CuAg (space group No. 156) (-2.25% (112̄0) biaxial strain) was studied in DFT-r2SCAN, where its ε⊥ (normal to the (112̄0) plane) equals 2.876 %.

Within PET-OMat-S (machine-learned potential), Al2PSb (space group P-4m2) is found to have a mean atomic volume of 25.2 Å3/atom.

Within DFT-r2SCAN, Li4Nb3Mn3Te2O16 (space group Cm) (+2.4% uniaxial strain along [010], other dimensions held) (remark: not the ground state) is found to have a nearest-neighbor distance averaged over all atoms of 1.941 Å, a shortest Mn nearest-neighbour distance of 2.079 Å and a distance from Mn to its farthest first-shell neighbor of 2.284 Å.

NiPd (space group No. 166) (-1.5% (0001) biaxial strain) was studied in DFT-PBE, where its total density of states (TDOS) at EF equals 1.669 states/eV per atom, its mean Fermi velocity ⟨vF⟩ equals 2.933 10⁵ m/s, its spin polarization P close to the Fermi level equals -81.34 %, its largest local magnetic moment (spin contribution) equals 0.852 μB, its strain energy equals 6.482 meV atom⁻¹ and its average in-plane stress (tensile positive) equals -5.353 GPa.

Zn₃CaO₄ (space group No. 38) was studied in MACE-MPA-0 (machine-learned potential), where its bulk modulus K equals 99 GPa.

Within DFT-PBE, BaNi9Si4 (space group I4/mcm) is found to have a largest local magnetic moment (spin contribution) of 0.000 μB.

SnK₂GeCl₆ (space group No. 123) (P = 8 GPa) was studied in PET-OMAD-S (machine-learned potential), where its mean atomic volume equals 24.8 Å3/atom.

Within DFT-PBE, ZrLu₃P₄ (space group No. 221) (remark: doubtful) is found to have an electronic DOS in a window of about ±0.2 eV centered on the Fermi energy of 0.192 states/eV per atom.